Simulation summary

At the MS-B86bl level, Ba4Cd2AsP3 (Cm) (remark: doubtful: it includes the strain energy of another functional's geometry) shows an energy of mixing from Ba2CdAs2 and Ba2CdP2 in the Ibam structure of 1.344 meV/atom.